Ac4O2S3F2 (#164) by DFT (r2SCAN) → energy spacing of the two uppermost valence bands 0.00 eV
C3H6N4O3 (C2/c) by r2SCAN+rVV10 → energy spacing of the two uppermost valence bands 0.00 eV